DFT results

When PtAsO4 (space group #109) is calculated with hybrid DFT (HSE06), the calculated energy gap is 0.0 eV.
When Rh12RuMn3 (space group #123) is calculated with DFT (r2SCAN), the calculated energy gap is 0.0 eV.
We ran hybrid DFT (HSE06) on SnLa6O12 (space group #2) and found that its calculated energy gap is 0.2 eV.
We ran hybrid DFT (HSE06) on Fe2LaSr2O7 (space group #139) and found that its calculated energy gap is 0.0 eV.
When V2Nb4C3P3 (space group #15) is calculated with DFT (r2SCAN), the calculated energy gap is 0.0 eV.
When PuLaH2I4 (space group #187) is calculated with hybrid DFT (HSE06), the calculated energy gap is 2.7 eV.
When Ti2RbBr6 (space group #12) is calculated with hybrid DFT (HSE06), the calculated energy gap is 0.8 eV.
We ran hybrid DFT (HSE06) on V2MgO4 (space group #1) and found that its calculated energy gap is 2.6 eV.